Computed values

Crystal; Space group; System; Functional; Magnetization M [μ_B/atom]; experiment
Mn1 Se2; P-3m1, no. 164; FM configuration; rev-vdW-DF2; 0.91; Mn1 Se2 (P-3m1): saturation moment per atom 1.3 μB (monolayer, film, approximate, MBE-grown on GaSe-seeded GaAs)
RbMnCl3; Pm-3m; -; HSE; 0.00; -
Mn3CdO4; R-3m; -; HSE; 0.00; -
D03 Fe3Ga; -; -; r²SCAN; 1.93; -